{"compound": "cubic aluminum arsenide", "system": "O-for-As substitution (O_As), defect charge -1, O in a relaxed off-site position, scattering by free carriers excluded, 1e20 defects per cm³", "method": "HSE06 (partly with r2SCAN force constants) + T-matrix and Boltzmann transport", "remark": "the same calculation in r2SCAN missed its lab check on dopants that give free carriers", "⟨τ_ph-def⁻¹⟩ at 0.5 THz (mass difference only) [ns⁻¹]": 0.0095, "⟨τ_ph-def⁻¹⟩ at 1 THz (mass difference only) [ns⁻¹]": 0.15, "⟨τ_ph-def⁻¹⟩ at 1.5 THz (mass difference only) [ns⁻¹]": 0.81, "⟨τ_ph-def⁻¹⟩ at 2 THz (mass difference only) [ns⁻¹]": 2.8, "⟨τ_ph-def⁻¹⟩ at 3 THz (mass difference only) [ns⁻¹]": 20, "⟨τ_ph-def⁻¹⟩ at 4 THz (mass difference only) [ns⁻¹]": 59}
{"compound": "IGZO (InGaZnO4)", "space_group": "P2/m, #10", "system": "Ga vacancy defect (Vac_Ga), Ga and Zn ordered in rows, charge -2, spin 1/2, about Cs symmetry, nucleus: In with 6 O at 2.09 to 2.25 Å, 4.81 Å from the atom with the most spin, mean of 2 alike", "method": "HSE06", "remark": "this charge is never the stable one; a lower, rearranged state exists; the state is in doubt; the isotropic part lacks core polarization", "A_iso(¹¹⁵In) [MHz]": -9.71, "anisotropic ¹¹⁵In hyperfine interaction constant b (A∥ = a + 2b) [MHz]": 0.35}